DFT results

orthorhombic TiPt4Al [Cmmm], constrained to the TiCu4Al lattice by DFT (r2SCAN) => mean nearest-neighbour distance 2.509 angstrom, ⟨d⟩ from the Pt site to its 14 NNs 2.724 angstrom
rhombohedral Ba3Bi2 [R-3], constrained to the Sr3Bi2 lattice by DFT (r2SCAN) => mean nearest-neighbour distance 3.368 angstrom, average first-shell bond length around the Ba site 3.723 angstrom
tetragonal MoNi4 [I4/m], (001)-plane biaxial strain: +3%, cell clamped out of plane by DFT (r2SCAN) => mean nearest-neighbour distance 2.551 angstrom, d_min(Mo–first shell) 2.551 angstrom, maximum first-shell bond length around molybdenum 2.613 angstrom
hexagonal LaZn3 [P63/mmc], constrained to the LaAl3 lattice by DFT (r2SCAN) => mean nearest-neighbour distance 2.871 angstrom, ⟨d⟩ from the Zn site to its 6 NNs 2.776 angstrom
trigonal ordered ReS0.75Se1.25 [P3m1] by r2SCAN+D3(BJ) => mean nearest-neighbour distance 2.444 angstrom, ⟨d⟩ from the Re site to its 6 NNs 2.463 angstrom
rhombohedral Ca2Co3Au [R-3m], (10-10)-plane biaxial strain: +2%, cell clamped out of plane by DFT (r2SCAN) => mean nearest-neighbour distance 2.731 angstrom, d_min(Co–first shell) 2.539 angstrom, maximum first-shell bond length around cobalt 3.386 angstrom
orthorhombic SrYAgSSe2 [Cmcm], constrained to the BaYAgSSe2 lattice by DFT (r2SCAN) => mean nearest-neighbour distance 2.723 angstrom, ⟨d⟩ from the Sr site to its 11 NNs 3.488 angstrom
trigonal HfTiGe2C4 [P3m1], constrained to the HfTiSi2C4 lattice by DFT (r2SCAN) => mean nearest-neighbour distance 1.977 angstrom, ⟨d⟩ from the Ge site to its 4 NNs 1.965 angstrom